CrSi (P213), (001) surface, 4.5 Å film; GGA-PBEsol (remark: doubtful); density of electronic states g(E) within roughly 0.2 eV on either side of the Fermi level 0.605 states/eV per atom
hexagonal Hf₃CN₂ (10-10) (P6₃22), 4.7-Å-thick slab; r2SCAN meta-GGA; density of electronic states g(E) within roughly 0.2 eV on either side of the Fermi level 0.633 states/eV per atom
orthorhombic ordered WGe₀.₅Si₁.₅ (0 1 0) (Amm2), 4.6-Å-thick slab; GGA-PBEsol (remark: doubtful); density of electronic states g(E) within roughly 0.2 eV on either side of the Fermi level 0.784 states/eV per atom
fcc ruthenium metal (1 1 1), 6.6-Å-thick slab; GGA-PBEsol; density of electronic states g(E) within roughly 0.2 eV on either side of the Fermi level 0.996 states/eV per atom
monoclinic VW₂Si₆ (0 1 0) (C2/m), 6.7-Å-thick slab; r2SCAN+SOC; density of electronic states g(E) within roughly 0.2 eV on either side of the Fermi level 0.803 states/eV per atom
1T-CrTe2 (P-3m1), sheet, 2 layers; rev-vdW-DF2; density of electronic states g(E) within roughly 0.2 eV on either side of the Fermi level 0.615 states/eV per atom; spin polarisation of the electronic states near the Fermi level 49.64 %; maximum local spin moment 2.682 μ_B
orthorhombic TaWMo₂Si₈ (0 1 0) (Cmm2), 7.9-Å-thick slab; GGA-PBE; density of electronic states g(E) within roughly 0.2 eV on either side of the Fermi level 0.448 states/eV per atom
Zr4CN (Cmmm); GGA-PBEsol; density of electronic states g(E) within roughly 0.2 eV on either side of the Fermi level 0.633 states/eV per atom
orthorhombic SrCu₂O₃ (1 0 0) (Cmmm), 7.8-Å-thick slab; DFT-LDA; density of electronic states g(E) within roughly 0.2 eV on either side of the Fermi level 0.702 states/eV per atom
trigonal InBP₂ (P3m1); WC; density of electronic states g(E) within roughly 0.2 eV on either side of the Fermi level 0.128 states/eV per atom
FeB-type TiSi (Pnma), (100) surface, 16.3 Å film; GGA-PBE; density of electronic states g(E) within roughly 0.2 eV on either side of the Fermi level 0.525 states/eV per atom
orthorhombic zirconium digermanide (0 0 1) (Cmcm), 5.7-Å-thick slab; GGA-PBEsol (remark: doubtful); density of electronic states g(E) within roughly 0.2 eV on either side of the Fermi level 0.519 states/eV per atom
monoclinic WMoVS₆ (Cm); rev-vdW-DF2; density of electronic states g(E) within roughly 0.2 eV on either side of the Fermi level 0.382 states/eV per atom
Hf3Ge2 (P4/mbm); r2SCAN meta-GGA; density of electronic states g(E) within roughly 0.2 eV on either side of the Fermi level 0.609 states/eV per atom
orthorhombic PtAgCu₂ (Pmm2); GGA-PBEsol; density of electronic states g(E) within roughly 0.2 eV on either side of the Fermi level 0.359 states/eV per atom; average electron speed at the Fermi level 6.815 10⁵ m/s; VRH shear modulus G 44.23 GPa; E_Hill 122.4 GPa; isotropic Poisson ratio (VRH) 0.384; polycrystalline longitudinal sound velocity 4.240 km/s
rhombohedral Au₂In₃Sn (11-20) (R3m), 9.3-Å-thick slab; GGA-PBE; density of electronic states g(E) within roughly 0.2 eV on either side of the Fermi level 0.464 states/eV per atom
trigonal Ga₂NAs (P3m1); PBE+D3(BJ); density of electronic states g(E) within roughly 0.2 eV on either side of the Fermi level 0.143 states/eV per atom
diiridium phosphide, (111)-oriented slab, approx. thickness 10 Å, Co instead of the outermost Ir; GGA-PBE; density of electronic states g(E) within roughly 0.2 eV on either side of the Fermi level 0.910 states/eV per atom; spin polarisation of the electronic states near the Fermi level -64.42 %; maximum local spin moment 1.149 μ_B
monoclinic MnFeGe₂ (0 0 1) (P2₁), 9.4-Å-thick slab; GGA-PBE; density of electronic states g(E) within roughly 0.2 eV on either side of the Fermi level 0.652 states/eV per atom; spin polarisation of the electronic states near the Fermi level -34.79 %; maximum local spin moment 2.430 μ_B
trigonal WMoC (11-20) (P3m1), 7.6-Å-thick slab; GGA-PBE; density of electronic states g(E) within roughly 0.2 eV on either side of the Fermi level 0.700 states/eV per atom
tetragonal YTiGe (1 0 0) (P4/nmm), 10.0-Å-thick slab; GGA-PBEsol; density of electronic states g(E) within roughly 0.2 eV on either side of the Fermi level 1.290 states/eV per atom
C49 titanium disilicide; revPBE; density of electronic states g(E) within roughly 0.2 eV on either side of the Fermi level 0.255 states/eV per atom
orthorhombic TiWAsP (0 1 0) (Imm2), 9.9-Å-thick slab; GGA-PBEsol; density of electronic states g(E) within roughly 0.2 eV on either side of the Fermi level 0.507 states/eV per atom
cubic molybdenum (0 0 1) (Im-3m), 4.7-Å-thick slab; DFT-LDA; density of electronic states g(E) within roughly 0.2 eV on either side of the Fermi level 2.174 states/eV per atom
tetragonal BaMnAu₂ (1 1 0) (P4/mmm), 9.7-Å-thick slab; GGA-PBEsol; density of electronic states g(E) within roughly 0.2 eV on either side of the Fermi level 0.673 states/eV per atom; spin polarisation of the electronic states near the Fermi level -33.36 %; maximum local spin moment 4.054 μ_B
tetragonal MoGeSi (I4mm); DFT-LDA; density of electronic states g(E) within roughly 0.2 eV on either side of the Fermi level 0.133 states/eV per atom
α-MoB2 (P6/mmm), (11-20) surface, 7.5 Å film; GGA-PBEsol; density of electronic states g(E) within roughly 0.2 eV on either side of the Fermi level 0.654 states/eV per atom
TiMoN2 (P-3m1); AM05 (remark: doubtful); density of electronic states g(E) within roughly 0.2 eV on either side of the Fermi level 0.261 states/eV per atom; average electron speed at the Fermi level 3.544 10⁵ m/s
orthorhombic TiMoGe₂Si₂ (1 1 0) (F222), 6.3-Å-thick slab; GGA-PBE; density of electronic states g(E) within roughly 0.2 eV on either side of the Fermi level 0.651 states/eV per atom
orthorhombic Fe₂PtCo (1 1 0) (Pmmm), 8.5-Å-thick slab; rSCAN; density of electronic states g(E) within roughly 0.2 eV on either side of the Fermi level 0.581 states/eV per atom; spin polarisation of the electronic states near the Fermi level -56.75 %; maximum local spin moment 3.175 μ_B
tetragonal Ta₂Nb₃CN₄ (1 1 0) (I4/mmm), 8.8-Å-thick slab; GGA-PBEsol; density of electronic states g(E) within roughly 0.2 eV on either side of the Fermi level 0.475 states/eV per atom
WGeSi, (010)-oriented slab, ~8 Å thick ({001} of the parent tetragonal lattice); GGA-PBEsol; density of electronic states g(E) within roughly 0.2 eV on either side of the Fermi level 0.631 states/eV per atom